Formula; Symmetry; Case; Theory; Remark; out-of-plane strain ε⊥ for the (0001) orientation [%]
rhombohedral In2NP; R3m; biaxial ε∥ = +1%, (0001) plane; PBE; -; -0.557
hexagonal Pd4GeSi; P-6; biaxial ε∥ = -1.5%, (0001) plane; r²SCAN; -; 2.447
trigonal Cr2WHfN4; P3m1; biaxial ε∥ = -1%, (0001) plane; PBEsol; doubtful; 0.502
rhombohedral Fe3SnGe; R3m; biaxial ε∥ = -1.5%, (0001) plane; PBE; -; 0.878
trigonal InGa2AlSe4; P3m1; biaxial ε∥ = -1%, (0001) plane; PBE+D3(BJ); -; 0.573
rhombohedral CuGaO2; R3m; biaxial ε∥ = -3%, (0001) plane; PBEsol; -; 4.019
Ti3Hf2C2N3; R3m; -1.2% biaxial strain in the (0001) plane; PBE; -; 0.689
MoSn3S8; R-3m; -1.2% biaxial strain in the (0001) plane; r²SCAN; -; 0.443